With HSE06, we obtain for a (011)-oriented La7GdO12 surface (I212121) (outermost layer Gd, subsurface 3 O, from the bulk band edges) an EA of 0.29 eV.
With HSE06, we obtain for a (013)-oriented DySI surface (Pmmn) (outermost layer I, subsurface Dy, I, S, S and Dy, from the bulk band edges) (remark: 4f levels left out) an EA of 3.50 eV.